First-principles data

- LaAg2Zn2 (100) surface (I4/mmm, tetragonal), 6.4 Å thick film: r2SCAN+SOC D(E) averaged from about 0.2 eV below to about 0.2 eV above E_F 0.702 states/eV per atom
- B1 GaP (001) surface, 5.1 Å thick film: PBEsol+D3(BJ) D(E) averaged from about 0.2 eV below to about 0.2 eV above E_F 0.624 states/eV per atom
- Ti2Co3Ge (P63/mmc), (10-10) surface, 12.5 Å film: PBEsol D(E) averaged from about 0.2 eV below to about 0.2 eV above E_F 1.132 states/eV per atom
- Au3Ag2Sn2 (110) surface (C2/m, monoclinic), 7.6 Å thick film: WC (remark: doubtful: the cells may differ in a second way, such as a distortion that only some of them made, so their differences needn't come from the stated change) D(E) averaged from about 0.2 eV below to about 0.2 eV above E_F 0.314 states/eV per atom
- omega-Ti (10-11) surface, 6.8 Å thick film: SG4 D(E) averaged from about 0.2 eV below to about 0.2 eV above E_F 1.850 states/eV per atom
- CaMgGa3 (I-4m2, tetragonal): LDA D(E) averaged from about 0.2 eV below to about 0.2 eV above E_F 0.250 states/eV per atom
- Ir4RhAl5 (110) surface (P4/mmm, tetragonal), 6.3 Å thick film: rMS-RPBEl (remark: doubtful) D(E) averaged from about 0.2 eV below to about 0.2 eV above E_F 0.465 states/eV per atom
- Ag2RhCl6 (R-3, rhombohedral): rVV10 D(E) averaged from about 0.2 eV below to about 0.2 eV above E_F 1.127 states/eV per atom, Hill shear modulus 8.03 GPa, VRH Young's modulus 21.99 GPa, elastic stiffness c11 53.45 GPa, elastic stiffness c12 37.05 GPa, elastic stiffness c13 16.68 GPa
- FeAl5 (001) surface (Pmma, orthorhombic), 13.9 Å thick film: OFR2 D(E) averaged from about 0.2 eV below to about 0.2 eV above E_F 0.511 states/eV per atom
- ordered Sn0.4Si0.2Ge0.4 (C2/m, monoclinic): HSE06 D(E) averaged from about 0.2 eV below to about 0.2 eV above E_F 0.412 states/eV per atom
- Mg2Ag2In (P4/mbm), (100) surface, 3.8 Å film: r2SCAN (remark: doubtful) D(E) averaged from about 0.2 eV below to about 0.2 eV above E_F 0.462 states/eV per atom
- Pd5Cu2Sb (I4/mmm), (100) surface, 6.1 Å film: HSE06 D(E) averaged from about 0.2 eV below to about 0.2 eV above E_F 0.237 states/eV per atom
- Ca2VIr3 (10-10) surface (P63/mmc, hexagonal), 9.5 Å thick film: r2SCAN D(E) averaged from about 0.2 eV below to about 0.2 eV above E_F 0.641 states/eV per atom
- Ti2VSn, (110) slab, thickness ≈ 12 Å, indices referred to the ordered cell, Si substituted for the outermost Sn: r2SCAN (remark: doubtful: the cells may be in different spin or electronic states, so their differences needn't come from the stated change) D(E) averaged from about 0.2 eV below to about 0.2 eV above E_F 0.633 states/eV per atom
- YPdAuAg (100) surface (I-4m2, tetragonal), 6.2 Å thick film: HSE06 D(E) averaged from about 0.2 eV below to about 0.2 eV above E_F 0.622 states/eV per atom
- Ca3Sn (P63/mmc, hexagonal): mBEEF D(E) averaged from about 0.2 eV below to about 0.2 eV above E_F 0.316 states/eV per atom
- HfTaSSe3 (Pm), sheet, 1 layer: rev-vdW-DF2 D(E) averaged from about 0.2 eV below to about 0.2 eV above E_F 0.355 states/eV per atom
- Ti8Nb (110) surface (I4/mmm, tetragonal), 12.3 Å thick film: HSE06 D(E) averaged from about 0.2 eV below to about 0.2 eV above E_F 1.386 states/eV per atom
- PtPdTe3Se (P3m1, trigonal), isolated sheet, 1-layer-thick film: LDA (remark: doubtful) D(E) averaged from about 0.2 eV below to about 0.2 eV above E_F 0.610 states/eV per atom
- Sc2Rh4ZnSn (R-3m, rhombohedral): HSE06 D(E) averaged from about 0.2 eV below to about 0.2 eV above E_F 0.124 states/eV per atom
- ordered W0.625Mo0.375 (110) surface (P4/mmm, tetragonal), 11.1 Å thick film: HSE06 (remark: doubtful) D(E) averaged from about 0.2 eV below to about 0.2 eV above E_F 0.592 states/eV per atom
- SrMg2PtGa, (100) slab, thickness of about 9 Å, with substitution of the outermost Ga by In: HISS D(E) averaged from about 0.2 eV below to about 0.2 eV above E_F 0.457 states/eV per atom
- Ag4Al3 (Immm), (100) surface, 6.1 Å film: v2-sregTM (remark: doubtful) D(E) averaged from about 0.2 eV below to about 0.2 eV above E_F 0.404 states/eV per atom
- FeAs4 (C2/m, monoclinic): PBEsol D(E) averaged from about 0.2 eV below to about 0.2 eV above E_F 0.086 states/eV per atom, Hill shear modulus 76.45 GPa, VRH Young's modulus 187.6 GPa, Poisson's ratio (Hill) 0.227, aggregate compressional wave velocity V_P 5.706 km s⁻¹, isotropic aggregate V_S 3.392 km s⁻¹